First-principles data

HSE06+D3(BJ) run on ordered Hf0.25Zr0.75Se1.5Te0.5 (space group P3m1), -1.5% biaxial strain in the (0001) plane finished: cell volume per atom = 24 Å3/atom
PET-OMat-S (machine-learned potential) run on L12 PtPd3 finished: cell volume per atom = 15 Å3/atom
HSE06 run on Ti2SnN (space group R-3m) finished: density of states within about 0.2 eV of the Fermi energy = 0.478 states/eV per atom, avg. Fermi velocity vF = 5.378 10⁵ m/s
r2SCAN+D3(BJ)-ATM run on CaLaIn4 (space group Imm2), -1% uniaxial strain along [100] finished: calculated electronic band gap = 0.0 eV